DFT results

* fluorinated monoclinic ZrO2(-111), with 18.0 F per nm², reaction Zr(py)* + 4 F* → Zr vacancy + ZrF4(py)(g) (py = pyridine) at a top Zr atom (originally bonded to 6 F; already out on the surface, 6.4 Å from its lattice site), in a rebuilt form of the surface, 1.33 nm² cell: rev-vdW-DF2//r²SCAN+rVV10 (remark: not checked against measurements; includes a rearrangement of the surface; the surface has many rebuilt forms, and lower ones may exist; the surface is metastable, as it has a lower form) desorption energy of the etching product 2.51 eV
* α-AlF3(01-12), six-coordinated site, reaction Al(py)* + 3 F* → Al vacancy + AlF3(py)(g) (py = pyridine) at a top Al atom (originally bonded to 6 F), 1.92 nm² surface cell: ωB97M-V//r²SCAN+rVV10 (remark: not checked against measurements; a state may be metastable) desorption energy of the etching product 5.51 eV